Within r2SCAN+rVV10 with HSE06 band edges, P63/mmc La(0001) on P63/mmc WS2(0001) (remark: this method failed a lab check: a barrier's change between two metals on one substrate) is found to have a Schottky barrier height for electrons of 0.49 eV and a Schottky barrier height for holes of 1.01 eV.